First-principles data

formula	symmetry	case	method	remark	electron effective mass [m_0]
CaCdZn6S8	#111	-	PBE	-	0.18
LaZrNO2	Pmma	-	PBEsol	-	0.51
Ta2O5	#12	-	LDA	-	0.43
ordered LaCl1.5Br1.5	#6	+5.4% shear deformation between [010] and [001]	PBE	doubtful	6.36
ordered SnS0.75Se1.25	#8	(100) biaxial strain, ε∥ = +2%, ε⊥ = 0	PBEsol+D3(BJ)	doubtful	0.30
ordered W0.25Mo0.75SeTe	#44	+0.75% biaxial strain parallel to (010)	rVV10	-	0.59
Al3Ta3N8	#6	(001) biaxial strain, ε∥ = +1.5%, ε⊥ = 0	PBEsol	doubtful	1.06
ScCu2InO4	#164	-	PBE	-	0.47
AgGaSeTe	#9	-	PBEsol	doubtful: the gap is so narrow that the bands may be inverted	0.04
Na2BiNbO6	#146	-	LDA	-	0.51
Mg2ZrGeO6	#146	-	PBE	-	0.53
LaIn2N3	#164	-	PBE	doubtful: the gap is so narrow that the bands may be inverted	0.12